the (110) IrRhZnSn surface (F-43m, No. 216) (6.6 Å thin film) was studied in DFT-LDA, where its density of states within about 0.2 eV of the Fermi energy equals 0.629 states/eV per atom.
Within DFT-LDA, the (100) Nb₄Ru₅Ir surface (P-1, No. 2) (8.9 Å thin film) is found to have a density of states within about 0.2 eV of the Fermi energy of 0.753 states/eV per atom.
Within BEEF-vdW, the (101) surface of MgSc5Zn4 (P4/mmm) (9.7 Å film) is found to have a density of states within about 0.2 eV of the Fermi energy of 1.265 states/eV per atom.
Within HSE06 hybrid DFT, a (100)-oriented film of Sc₂Te (roughly 8 Å in thickness, outermost Sc sites occupied by In) is found to have a density of states within about 0.2 eV of the Fermi energy of 0.422 states/eV per atom.
Ta₅Pd (P4/mmm, No. 123) was studied in HISS+SOC, where its density of states within about 0.2 eV of the Fermi energy equals 0.742 states/eV per atom.
Within r2SCAN+rVV10, the (100) surface of MnAu6Ag2 (C2/m) (8.6 Å film) is found to have a density of states within about 0.2 eV of the Fermi energy of 0.280 states/eV per atom and a highest spin magnetic moment among all atomic sites of 4.436 Bohr magnetons.
Within GGA-PBEsol, a (110)-oriented film of ScPtSn (roughly 9 Å in thickness, outermost Pt sites occupied by Au) is found to have a density of states within about 0.2 eV of the Fermi energy of 0.879 states/eV per atom.
the (100) Pd₂Ni surface (I4/mmm, No. 139) (6.8 Å thin film) was studied in HSEsol, where its density of states within about 0.2 eV of the Fermi energy equals 0.320 states/eV per atom, its degree of spin polarisation around EF equals -33.25 % and its highest spin magnetic moment among all atomic sites equals 1.467 Bohr magnetons.
Rb₂CrCl₄ (I4/mmm, No. 139) was studied in r2SCAN+rVV10, where its density of states within about 0.2 eV of the Fermi energy equals 0.117 states/eV per atom, its degree of spin polarisation around EF equals 100 % and its highest spin magnetic moment among all atomic sites equals 3.791 Bohr magnetons. In the lab, it shows an ordered moment of 3.8 μB (K2NiF4 type, for Cr, 4.3 K, neutron scattering).
Within HSE06 hybrid DFT, the (100) Nb₆NiCu surface (I4/mmm, No. 139) (9.3 Å thin film) is found to have a density of states within about 0.2 eV of the Fermi energy of 0.736 states/eV per atom.
A sheet of NbTe3 (Cmcm) (2 layers) was studied in mBEEF, where its density of states within about 0.2 eV of the Fermi energy equals 0.430 states/eV per atom.
Within GGA-PBEsol, the (110) Y₈Al surface (I4/mmm, No. 139) (14.8 Å thin film) is found to have a density of states within about 0.2 eV of the Fermi energy of 1.660 states/eV per atom.
Within r2SCAN meta-GGA, the (100) RuB₂ surface (Pmmn, No. 59) (14.3 Å thin film) is found to have a density of states within about 0.2 eV of the Fermi energy of 0.242 states/eV per atom.
Within GGA-PBEsol, Pt₃Ni₄ (Immm, No. 71) is found to have a density of states within about 0.2 eV of the Fermi energy of 1.450 states/eV per atom, a degree of spin polarisation around EF of -57.55 %, a Voigt–Reuss–Hill shear modulus of 103.4 GPa, an E_Hill of 272.6 GPa, a highest spin magnetic moment among all atomic sites of 0.727 Bohr magnetons and a νH of 0.318.
Within MS-B86bl, LuCo₂Ge₂ (I4/mmm, No. 139) is found to have a density of states within about 0.2 eV of the Fermi energy of 0.413 states/eV per atom.
Within DFT-LDA, the (10-10) Y₆AlTe₂ surface (P-62m, No. 189) (14.2 Å thin film) is found to have a density of states within about 0.2 eV of the Fermi energy of 1.279 states/eV per atom.